Task: estimate the ωB97X-D3(BJ) result for gaseous AlCl3(CO)⁺ (doublet, cation of: carbonyltrichloroaluminium).
Answer: maximum Hirshfeld net spin (α − β) at any one chlorine centre 0.50 and Hirshfeld spin population of the CO ligand 0.00

Q: What does ωB97X-D3(BJ) give for gaseous TiCl4(NCMe)⁺ (doublet, cation of: (acetonitrile)tetrachlorotitanium)?
A: The maximum Hirshfeld net spin (α − β) at any one chlorine centre is 0.50 and the Hirshfeld spin population on the acetonitrile ligand is 0.00.

Q: What does ωB97X-D3(BJ) give for gaseous BCl2(OiPr)⁻ (doublet, anion of: dichloro(isopropoxy)borane) (remark: the ion is at best metastable)?
A: The maximum Hirshfeld net spin (α − β) at any one chlorine centre is 0.12 and the OiPr spin population (Hirshfeld) is 0.14.

Q: What does ωB97X-D3(BJ) give for gaseous HfCl4(SMe2)⁻ (doublet, anion of: tetrachloro(dimethyl sulfide)hafnium)?
A: The maximum Hirshfeld net spin (α − β) at any one chlorine centre is 0.07 and the Hirshfeld spin population on the dimethyl sulfide ligand is 0.10.

Q: What does ωB97X-D3(BJ) give for gaseous HfCl4(AsH3)⁻ (doublet, anion of: (arsine)tetrachlorohafnium)?
A: The maximum Hirshfeld net spin (α − β) at any one chlorine centre is 0.07 and the Hirshfeld spin population on the arsine ligand is 0.18.

Task: estimate the ωB97X-D3(BJ) result for gaseous NbCl5(PH3)⁻ (doublet, anion of: pentachloro(phosphine)niobium).
Answer: maximum Hirshfeld net spin (α − β) at any one chlorine centre 0.07 and Hirshfeld ρ_spin(PH₃) 0.03

Task: estimate the ωB97X-D3(BJ) result for gaseous MoCl3(NMe2) (name: trichloro(dimethylamido)molybdenum).
Answer: maximum Hirshfeld net spin (α − β) at any one chlorine centre 0.17 and spin population (Hirshfeld) on N(CH3)2 0.06

Q: What does ωB97X-D3(BJ) give for gaseous GeCl3(OAc)⁺ (doublet, cation of: (acetato)trichlorogermane)?
A: The maximum Hirshfeld net spin (α − β) at any one chlorine centre is 0.19 and the Hirshfeld spin population on the acetato ligand is 0.80.

Q: What does ωB97X-D3(BJ) give for gaseous ScCl3(OH2)⁺ (doublet, cation of: aquatrichloroscandium)?
A: The maximum Hirshfeld net spin (α − β) at any one chlorine centre is 0.50 and the Hirshfeld spin population on the aqua ligand is 0.0.

Task: estimate the ωB97X-D3(BJ) result for gaseous NbCl4(NCO)⁺ (doublet, cation of: tetrachloro(isocyanato)niobium).
Answer: maximum Hirshfeld net spin (α − β) at any one chlorine centre 0.50 and Hirshfeld spin population on the isocyanato ligand 0.00

Q: What does ωB97X-D3(BJ) give for gaseous WCl5(OH)⁺ (doublet, cation of: pentachloro(hydroxo)tungsten)?
A: The maximum Hirshfeld net spin (α − β) at any one chlorine centre is 0.50 and the Hirshfeld N_α − N_β for the hydroxo ligand is 0.00.

Task: estimate the ωB97X-D3(BJ) result for gaseous ScCl2I⁺ (doublet, cation of: dichloroiodoscandium).
Answer: maximum Hirshfeld net spin (α − β) at any one chlorine centre 0.17 and Hirshfeld spin population on the I atom 0.82

Q: What does ωB97X-D3(BJ) give for gaseous LaCl3(SMe2)⁺ (doublet, cation of: trichloro(dimethyl sulfide)lanthanum)?
A: The maximum Hirshfeld net spin (α − β) at any one chlorine centre is 0.26 and the Hirshfeld spin population on the dimethyl sulfide ligand is 0.73.

Task: estimate the ωB97X-D3(BJ) result for gaseous TaCl4(OEt)⁻ (doublet, anion of: tetrachloro(ethoxo)tantalum).
Answer: maximum Hirshfeld net spin (α − β) at any one chlorine centre 0.06 and Hirshfeld spin population of the ethoxide ligand 0.00

Q: What does ωB97X-D3(BJ) give for gaseous SiCl2(OH) (name: dichloro(hydroxo)silicon)?
A: The maximum Hirshfeld net spin (α − β) at any one chlorine centre is 0.12 and the Hirshfeld N_α − N_β for the hydroxo ligand is 0.09.

Task: estimate the ωB97X-D3(BJ) result for gaseous WCl5(OH2) (name: aquapentachlorotungsten).
Answer: maximum Hirshfeld net spin (α − β) at any one chlorine centre 0.09 and Hirshfeld spin population on the aqua ligand 0.01

Q: What does ωB97X-D3(BJ) give for gaseous MoCl3(OEt) (name: trichloro(ethoxo)molybdenum)?
A: The maximum Hirshfeld net spin (α − β) at any one chlorine centre is 0.13 and the Hirshfeld spin population of the ethoxide ligand is 0.10.

Q: What does ωB97X-D3(BJ) give for gaseous YCl3(OH2)⁺ (doublet, cation of: aquatrichloroyttrium)?
A: The maximum Hirshfeld net spin (α − β) at any one chlorine centre is 0.50 and the Hirshfeld spin population on the aqua ligand is 0.0.

Task: estimate the ωB97X-D3(BJ) result for gaseous BCl3(OH2)⁺ (doublet, cation of: aquatrichloroboron).
Answer: maximum Hirshfeld net spin (α − β) at any one chlorine centre 0.51 and Hirshfeld spin population on the aqua ligand 0.0

Q: What does ωB97X-D3(BJ) give for gaseous ZrCl4(PH3)⁻ (doublet, anion of: tetrachloro(phosphine)zirconium)?
A: The maximum Hirshfeld net spin (α − β) at any one chlorine centre is 0.04 and the Hirshfeld ρ_spin(PH₃) is 0.08.

Q: What does ωB97X-D3(BJ) give for gaseous ZrCl4(OMe2)⁺ (doublet, cation of: tetrachloro(dimethyl ether)zirconium)?
A: The maximum Hirshfeld net spin (α − β) at any one chlorine centre is 0.53 and the Hirshfeld spin population on the dimethyl ether ligand is 0.00.

Task: estimate the ωB97X-D3(BJ) result for gaseous GaCl2(OH)⁺ (doublet, cation of: dichloro(hydroxo)gallium).
Answer: maximum Hirshfeld net spin (α − β) at any one chlorine centre 0.36 and Hirshfeld N_α − N_β for the hydroxo ligand 0.64

Task: estimate the ωB97X-D3(BJ) result for gaseous WCl5(NH2)⁻ (doublet, anion of: amidopentachlorotungsten).
Answer: maximum Hirshfeld net spin (α − β) at any one chlorine centre 0.07 and amido ligand spin population (Hirshfeld) 0.02

Q: What does ωB97X-D3(BJ) give for gaseous PCl2(NCO)⁻ (doublet, anion of: dichloro(isocyanato)phosphine)?
A: The maximum Hirshfeld net spin (α − β) at any one chlorine centre is 0.07 and the Hirshfeld spin population on the isocyanato ligand is 0.15.